Crystal	Case	Method	Remark	ΔE_ads relative to the clean surface (positive = weaker adsorption) [eV]
CH3CHI adsorbed on Ru(0001) precovered with 0.6 cymene per nm²	1.59 nm² cell, cymene: p-cymene	rev-vdW-DF2	this method missed its lab check on clean surfaces; the clean surface's cell may differ in width	0.07
CH₂CH₂I on the (111) face of iridium precovered by N,N′-dimethylacetamidinate at 2.5 per nm²	1.61 nm² cell, Me-amd: N,N'-dimethylacetamidinate	r2SCAN+rVV10//rev-vdW-DF2	the same calculation in rev-vdW-DF2 missed its lab check on clean surfaces; the clean surface's cell may differ in width	0.55
COOH adsorbed on Mo(110) precovered with 1.1 PhMe per nm²	1.75 nm² cell	r2SCAN+rVV10//rev-vdW-DF2	the same calculation in rev-vdW-DF2 missed its lab check on clean surfaces; the clean surface's cell may differ in width	-0.02
Sc(Me-amd)Cp2 adsorbed on Al/Sc-terminated Al3Sc(111) precovered with 6.9 CH3 per nm²	2.03 nm² cell, Me-amd: N,N'-dimethylacetamidinate	optB88-vdW//rev-vdW-DF2	the same calculation in rev-vdW-DF2 missed its lab check on clean surfaces; it binds differently on the clean surface	0.38
SiH₂I₂ adsorbed on a Co/Si-terminated CoSi(100) slab already carrying 1.3 iPr-amd per nm²	1.56 nm² cell, iPr-amd: N,N'-diisopropylacetamidinate	optB88-vdW//rev-vdW-DF2	the same calculation in rev-vdW-DF2 missed its lab check on clean surfaces; an adsorbate has partly split; an adsorbed state may be short-lived; it may split as it lands; the clean surface's cell may differ in width	0.30
atomic I adsorbed on Ni/Si-terminated NiSi(111) precovered with 1.9 (EtCp) per nm²	1.54 nm² cell	RPBE//rev-vdW-DF2	the same calculation in rev-vdW-DF2 missed its lab check on clean surfaces; the clean surface's cell may differ in width	-0.09
SiH₃N(CH₃)₂ adsorbed on Si-terminated IrSi(011) (axes b < a < c) precovered with 7.6 Cl per nm²	1.57 nm² cell	rev-vdW-DF2	this method missed its lab check on clean surfaces; it may split as it lands; a pose with a barely broken bond is lower; an adsorbed state may be short-lived; it binds differently on the clean surface	1.04
Rh(EtCp)(CO)2 adsorbed on Rh(111) precovered with 7.6 CO per nm²	1.57 nm² cell	RPBE//rev-vdW-DF2	the same calculation in rev-vdW-DF2 missed its lab check on clean surfaces; it may split as it lands	1.21
Ni(EtCp)2 adsorbed on Al/Ni-terminated NiAl(110) precovered with 21.9 Ni per nm²	1.64 nm² cell	r2SCAN+rVV10//rev-vdW-DF2	the same calculation in rev-vdW-DF2 missed its lab check on clean surfaces; may include the slab's own magnetism; the program warned about an electronic state; it binds differently on the clean surface	-1.15